Computed values

Formula & Functional & Result \\
\hline
reaction PtCl2(CO)2(g) + SiH4(g) → Pt(SiH3)Cl(CO)2(g) + HCl(g) & ωB97X-D3(BJ) & Pt-Si distance (new bond in the first product) 2.36 Å; Pt-Si Mayer bond order (new bond in the first product) 0.83; Hirshfeld charge on the Pt in the first product 0.20 e; H-Cl distance (new bond in the second product) 1.28 Å; H-Cl Mayer bond order (new bond in the second product) 0.99 \\
reaction Pt(CH2CHCH2)2(g) + Si2H6(g) → Pt(CH2CHCH2)(SiH3)(g) + SiH3CH2CHCH2(g) & ωB97X-D3(BJ) & Pt-Si distance (new bond in the first product) 2.33 Å; Pt-Si Mayer bond order (new bond in the first product) 1.01; Hirshfeld charge on the Pt in the first product 0.17 e; Si-C distance (new bond in the second product) 1.88 Å; Si-C Mayer bond order (new bond in the second product) 1.03; Hirshfeld charge on the Si in the second product 0.31 e \\